DFT results

| Formula | Space group | Case | Method | Remark | Result |
|---|---|---|---|---|---|
| In8Pt3PdZr4 | I4/mmm | - | PBEsol | - | DOS near EF (about ±0.4 eV) 0.456 states/eV per atom; VRH shear modulus G 45.59 GPa; E_VRH 121.9 GPa; highest Gamma-point phonon wavenumber of the calculated cell 194.6 cm⁻¹; mixing energy relative to ZrPdIn2 and ZrPtIn2 in the P4/mmm structure -2.558 meV per atom; Poisson's ratio from the Hill-averaged bulk and shear moduli 0.336 |
| Heusler SnCo2Mn | - | Mn-site Pb (Pb(Mn)), substituted fraction x = 1/8 | r2SCAN | - | DOS near EF (about ±0.4 eV) 0.509 states/eV per atom; spin polarization P close to the Fermi level -3.41 %; net spin magnetization integrated over the cell 39.27 Bohr magnetons; max. atomic spin moment ms 3.585 Bohr magnetons |
| La8Ge5Bi | I-4 | neutral Ge vacancy defect (v(Ge)) (site 1 of 2), 28-atom simulation cell | r2SCAN | - | DOS near EF (about ±0.4 eV) 0.790 states/eV per atom |
| HfIrCoIn | Imm2 | - | BLYP | - | DOS near EF (about ±0.4 eV) 0.457 states/eV per atom; spin polarization P close to the Fermi level 27.62 %; max. atomic spin moment ms 0.980 Bohr magnetons |
| Ti5Si3 | P6_3/mcm | Ti-site Pb (Pb(Ti)) (8-fold site), substituted fraction x = 1/30 | r2SCAN+SOC | - | DOS near EF (about ±0.4 eV) 0.675 states/eV per atom |
| Ti5Rh3 | Im-3m | Cu substituting for Rh, 1 in 12 | HSE06 | - | DOS near EF (about ±0.4 eV) 0.804 states/eV per atom |
| AlAg2 | P4/nmm | - | HISS | doubtful | DOS near EF (about ±0.4 eV) 0.286 states/eV per atom |
| SnIr | P-3m1 | Sn-site Cd (Cd(Sn)), substituted fraction x = 1/18 | PBEsol | - | DOS near EF (about ±0.4 eV) 0.461 states/eV per atom |
| MnNiN2 | I-42d | Cu substituting for Ni, 1 in 8 | PBEsol | - | DOS near EF (about ±0.4 eV) 0.684 states/eV per atom |
| Nb5Ta7 | Cmmm | Nb-site Cr (Cr(Nb)) (site 3 of 3), substituted fraction x = 1/10 | MS-B86bl | - | DOS near EF (about ±0.4 eV) 1.336 states/eV per atom |
| ZrCaLi2As4 | P4mm | neutral As antisite on the Li site (As(Li)), 32-atom simulation cell | r2SCAN | - | DOS near EF (about ±0.4 eV) 0.226 states/eV per atom |
| mitrofanovite Pt3Te4 | R-3m | Te-site Se (Se(Te)) (site 2 of 2), substituted fraction x = 1/16 | r2SCAN+D3(BJ) | - | DOS near EF (about ±0.4 eV) 0.311 states/eV per atom |